[DFT (PBEsol)] (101)-oriented alpha-cristobalite SiO2 with 4.9 Q3 Si-OH surface sites per nm², band of the antisymmetric deformation of CH3 bonded to Al (4 modes per cell) at the reacting site after the step O-SiMe3* + AlMe3 → O-AlMe2* + SiMe4 (earlier: SiMe3(NMe2) binds at O-H and loses NMe2 as HNMe2), 1.6 nm² per periodic cell (remark: such values missed their lab check in r2SCAN+rVV10; the product may have lower forms): ω_harm (intensity-weighted mean) = 1398 cm⁻¹
[rev-vdW-DF2 on r2SCAN+rVV10 geometries] amorphous Si42C10O64 cell representing H-free SiOC with 9 at.% C, reaction Si-C + HCl → Si-Cl + H-C of one molecule with one Si-C bond, lowest identified by screening such bonds (remark: the same calculation in r2SCAN+rVV10 missed its lab check on reaction energies; the glass is a bond-switching model): ΔE_rxn (vs. free molecule + empty glass, negative = favourable) = -1.69 eV
[HSE06 on r2SCAN geometries] α-Ga2O3 (R-3c) doped with Sn on 6.25% of the Ga sites (2.6×10²¹ cm⁻³), periodically repeated neutral dopants, lattice constants fixed at the undoped r2SCAN values, no SOC (remark: this method missed its lab check): cc component of the optical mass tensor for undoped host bands rigidly filled to the same electron density = 0.538 m_0, free-carrier optical mass for light polarized perpendicular to c (rigid-band host, equal electron concentration) = 0.501 m_0
[DD-r2SCAN] gallium arsenide (GaAs), Zn atom occupying a Ga lattice site adjacent to an As-site vacancy, spin magnetic moments of 0 and 1 μB in charge states +2 and +1, respectively (remark: one charge is never the lowest (negative U)): generalized coordinate change ΔQ, charge states +2/+1 = 5.57 amu^½ Å, maximum atomic displacement between charge states +2 and +1 = 0.58 angstrom
[DFT (r2SCAN)] Zn2SnO4 (P4122) doped to 1.5×10²¹ cm⁻³ with Ti on the Zn sublattice (6.25% of sites), charge-neutral periodic doping, site bonded to 6 oxygen atoms, cell fixed to the undoped r2SCAN lattice, dopant site symmetry 2, no spin-orbit interaction (remark: not checked against measurements): ε̄_d(min) − E_V of the Ti d level in the conduction band, minority spin = 5.13 eV, bottom of the minority-spin titanium d level in the conduction band above the valence band edge = 4.23 eV, upper band edge of the Ti d level (minority spin) in the CB above the VB edge = 7.51 eV, fractional occupation of the conduction-band Ti d level in the minority spin channel = 0.0 %, Ti character of the minority-spin Ti d resonance in the conduction band = 57 %
[rev-vdW-DF2] HI on ethylbenzene-modified Mo(110) (1.7 ethylbenzene molecules nm⁻²), 1.75 nm² cell, PhEt: ethylbenzene (remark: this method missed its lab check on clean surfaces; the search may have missed a lower arrangement of the layer): adsorption energy (negative values indicate binding) = -0.86 eV
[DFT (r2SCAN)] cubic cobalt disilicide (CoSi2) in Fm-3m, Hf on Si's site near Si on Co's site: Δr(Hf, nearest ideal Si site) = 0.08 angstrom
[PBEsol (partly with r2SCAN force constants) + T-matrix and Boltzmann transport] bixbyite indium oxide, Mn atom occupying an In lattice site, In(C2) site, +1 charge state, 3 unpaired electrons, without free-carrier scattering, defect density 1×10^20 cm^-3 (remark: the same calculation in r2SCAN missed its lab check on dopants that give free carriers; the defect's scattering is probably a little low; leaves out scattering by the defect's spin or reorientation): lattice thermal conductivity reduction at room temperature = 7.7 %, added lattice thermal resistivity Δ(1/κ_L) at room temperature = 6.5 m K/kW
[DD-PBE0 on HSE06 geometries] 4H-silicon carbide, C on the Si site adjacent to a Cl atom occupying a C lattice site, 4H polytype, charge +2, spin 1/2, on the hexagonal site of Si and the quasi-cubic site of C, about Cs symmetry, nucleus: C with 3 C at 1.56 to 1.57 Å, part of the defect and with the most spin: isotropic ¹³C hyperfine coupling constant = 88.4 MHz, dipolar ¹³C hyperfine coupling constant T (A∥ = a_iso + 2T) = 58.2 MHz, N↑ − N↓ in the atom's Voronoi cell = 0.540 electrons
[r2SCAN on HSE06 geometries] alpha-Al2O3 in R-3c, C on Al's site next to a vacancy of Al, charge +1, spin 3/2, about C1 symmetry, nucleus: O with 3 Al at 1.87 to 1.94 Å, 9.38 Å from the atom with the most spin, mean of 2 alike (remark: a state with opposed spins is lower; the ground state is unsure): quadrupolar coupling constant χ of oxygen-17 = -11.2 MHz, N↑ − N↓ in the atom's Voronoi cell = 0.685 electrons
[ωB97M-V//ωB97X-D3(BJ)] gas-phase dissociative electron attachment e⁻ + Hf(NMe2)3(O2CH) → Hf(NMe2)2(O2CH) + NMe2⁻ (remark: not checked against measurements): thermochemical reaction threshold ΔE(0 K) = 3.75 eV
[r2SCAN+rVV10] bare monoclinic HfO2(-111), reaction NH3 → NH2* + H* (dissociative adsorption), A_cell = 1.31 nm²: zero-point energy correction to the activation barrier from the adsorbed state = -0.12 eV, zero-point energy correction to the transition-state energy relative to the separated reactants = 0.00 eV, zero-point energy correction to the adsorption energy before reaction = 0.12 eV, ZPE correction to the reaction energy, separated reactants to product = 0.04 eV